Simulation summary

## solid Ru(C6H4N)(C5H5) (C6H4N has SMILES [N-]=C=C1C=CC=C1), molecular crystal, space group P212121, 4 formula units per primitive cell, hypothetical packing copied from the Fe analogue
r2SCAN-D4//rev-vdW-DF2 results
remark: the same calculation in rev-vdW-DF2 missed its lab check on differences between like compounds
static sublimation energy (no vibrations): 98.0 kJ/mol
sublimation enthalpy at 298 K: 92.1 kJ/mol
D4 dispersion part of the static sublimation energy: 52.1 kJ/mol

## tetragonal Ti2CN (I41/amd, no. 141), diffusion of interstitial Co, an ordered alloy
HSE06 on r2SCAN geometries results
remark: not checked against measurements; a hybrid on so coarse a k-mesh is unreliable in a metal
migration barrier (along [100]): 0.95 eV

## organosilica glass (SiCOH) with Si:CH3 = 3:1 (model composition Si30C10O55H30), one CO molecule, at one cell's bottleneck, in a ring of 11 Si and 11 O atoms, centred 1.73 Å from the nearest atom of the undisturbed glass, closest contact O to H 2.29 Å, at the transition state
r2SCAN+rVV10 results
remark: the glass is a bond-switching model
harmonic wavenumber of the guest with the glass held still (highest mode): 2140 cm-1
harmonic wavenumber of the guest with the glass held still (2nd highest mode): 280 cm-1
harmonic wavenumber of the guest with the glass held still (3rd highest mode): 190 cm-1
harmonic wavenumber of the guest with the glass held still (4th highest mode): 140 cm-1
harmonic wavenumber of the guest with the glass held still (5th highest mode): 90 cm-1

## hydroxylated monoclinic HfO2(-111) surface (2.3 terminal OH/nm², 2.3 bridging OH/nm²), Hf atom (bonded to 4 Cl, and to 2 O of the surface) of intact adsorbed HfCl4, coverage 0.76 per nm²
PBEsol ΔSCF on r2SCAN+rVV10 geometries results
remark: its lab check passed, but had no case like this; partly dissociated, with a bond stretched by over 18%; its calibration, in a metal, may not carry over; at best metastable, as a reacted form is lower; a bond of the surface opens; less sure for a transition metal in a compound
core-level Hf 4f7/2 binding energy (from the vacuum level of the adsorbate-free surface, calibrated to one measured line): 21.59 eV